Calculated properties

With DFT-LDA, we obtain for polar orthorhombic (Pca21) ZrO2 with Sr on 3.12% of the cation sites and Ta on 6.25% of the cation sites (stress-free, one quasi-random Zr29Ta2SrO64 cell, single domain, axis 1 the long one and 3 along the polarization as counted from fluorite) (remark: not checked against measurements) a C11 of 388 GPa, a C22 of 382 GPa, a C33 of 357 GPa, a C23 of 130 GPa, a C13 of 125 GPa and a C12 of 162 GPa.
Calculations on wurtzite GaN alloyed with Mg and Ti at 16.7% and 16.7% of the cation sites, respectively ((0001) film, equibiaxial strain -2%, one SQS realization (Ga$_{32}$Mg$_8$Ti$_8$N$_{48}$), single polarization domain) with r2SCAN meta-GGA (remark: not checked against measurements) yield a C11 of 327 GPa, a C12 of 151 GPa, a C13 of 114 GPa, a C33 of 334 GPa and a C44 of 75 GPa.
Calculations on Al,Ga-codoped polar orthorhombic (Pca2_1) ZrO$_2$ with Al on 3.12% and Ga on 3.12% of the cation sites and compensating vacancies on 1.56% of the O sites (cell and ions relaxed to zero stress, single Zr$_{30}$AlGaO$_{63}$ SQS cell, single-domain state, 1 along the long axis, 3 along P measured from the fluorite phase) with r2SCAN meta-GGA (remark: not checked against measurements) yield a C11 of 301 GPa, a C22 of 374 GPa, a C33 of 387 GPa, a C23 of 129 GPa, a C13 of 93 GPa and a C12 of 118 GPa.
Calculations on In-substituted wurtzite Ga$_{0.75}$Sc$_{0.25}$N (12.5% cation-site substitution) (fully relaxed, single Ga$_{30}$Sc$_{12}$In$_6$N$_{48}$ SQS, single domain) with r²SCAN+rVV10 (remark: not checked against measurements) yield a C11 of 283 GPa, a C12 of 138 GPa, a C13 of 118 GPa, a C33 of 252 GPa and a C44 of 74 GPa.
With HSE06 hybrid DFT, we obtain for polar orthorhombic (Pca21) HfO2 with In on 3.12% of the cation sites and Ta on 3.12% of the cation sites (stress-free, one quasi-random Hf30InTaO64 cell, single domain, axis 1 the long one and 3 along the polarization as counted from fluorite) (remark: not checked against measurements) a C11 of 366 GPa, a C22 of 419 GPa, a C33 of 410 GPa, a C23 of 133 GPa, a C13 of 102 GPa and a C12 of 140 GPa.
Calculations on wurtzite GaN with La on 16.7% of the cation sites (stress-free, one quasi-random Ga40La8N48 cell, single domain) with r2SCAN meta-GGA (remark: not checked against measurements) yield a C11 of 260 GPa, a C12 of 123 GPa, a C13 of 100 GPa, a C33 of 285 GPa and a C44 of 67 GPa.
Calculations on wurtzite AlN alloyed with Li and Ta at 8.33% and 8.33% of the cation sites, respectively (fully relaxed, single Al$_{40}$Li$_4$Ta$_4$N$_{48}$ SQS, single domain) with r2SCAN meta-GGA (remark: not checked against measurements) yield a C11 of 339 GPa, a C12 of 133 GPa, a C13 of 106 GPa, a C33 of 247 GPa and a C44 of 107 GPa.
Calculations on polar orthorhombic (Pca21) ZrO2 with La on 6.25% of the cation sites and Nb on 6.25% of the cation sites ((001) film at -2% biaxial strain, one quasi-random Zr28La2Nb2O64 cell, single domain, axis 1 the long one and 3 along the polarization as counted from fluorite) with DFT-LDA (remark: not checked against measurements) yield a C11 of 426 GPa, a C22 of 393 GPa, a C33 of 395 GPa, a C23 of 158 GPa, a C13 of 155 GPa and a C12 of 201 GPa.
With r²SCAN+rVV10, we obtain for Pca2_1 ZrO$_2$:La with 6.25% La on the cation sublattice and 1.56% compensating plus 1.56% uncompensated V_O on the O sublattice (cell and ions relaxed to zero stress, single Zr$_{30}$La$_2$O$_{62}$ SQS cell, single-domain state, 1 along the long axis, 3 along P measured from the fluorite phase) (remark: not checked against measurements; the gap is narrow, which makes responses unsure) a C11 of 341 GPa, a C22 of 348 GPa, a C33 of 343 GPa, a C23 of 116 GPa, a C13 of 105 GPa and a C12 of 134 GPa.
With r2SCAN meta-GGA, we obtain for Ga-substituted wurtzite Al$_{0.75}$Sc$_{0.25}$N (25% cation-site substitution) (fully relaxed, single Al$_{24}$Sc$_{12}$Ga$_{12}$N$_{48}$ SQS, single domain) (remark: not checked against measurements) a C11 of 320 GPa, a C12 of 142 GPa, a C13 of 123 GPa, a C33 of 265 GPa and a C44 of 97 GPa.
Calculations on wurtzite ZnO alloyed with Li and In at 25% and 25% of the cation sites, respectively (fully relaxed, single Zn$_{24}$Li$_{12}$In$_{12}$O$_{48}$ SQS, single domain) with GGA-PBEsol (remark: not checked against measurements; the gap is narrow, which makes responses unsure) yield a C11 of 138 GPa, a C12 of 81 GPa, a C13 of 72 GPa, a C33 of 104 GPa and a C44 of 33 GPa.
With r²SCAN+rVV10, we obtain for wurtzite Al0.67Sc0.33N with Ge on 12.5% of the cation sites and compensating vacancies on 4.17% of the cation sites (stress-free, one quasi-random Al24Sc16Ge6N48 cell, single domain) (remark: not checked against measurements) a C11 of 275 GPa, a C12 of 135 GPa, a C13 of 111 GPa, a C33 of 209 GPa and a C44 of 90 GPa.